Computed values

When orthorhombic Rb₂Te₃ (Pnma, #62) is calculated with DFT-HSE06, the calculated direct band gap is 1.63 eV, the calculated SOC-corrected band gap is 1.36 eV and the calculated direct gap E_g,dir with spin-orbit coupling included is 1.46 eV.